Calculated properties

crystal & case & functional & remark & back-bond strength as mean ICOHP before modification, N–Ga bonds that stay intact at surface N bonding to 1 added H [eV] & average N-Ga back-bond ICOHP after surface modification (unbroken bonds, surface N with 1 added H) [eV] \\
\hline
GaN(0001), with NH2 on three in four of the top Ga atoms and NH3 on the rest, after adsorbing 7.6 HCl per nm² & 1.05 nm² cell & r²SCAN+rVV10 & a rebuilt layer, which a real surface needn't reach; from a provisional projection; the polar slab has an unscreened field & -5.76 & -5.55 \\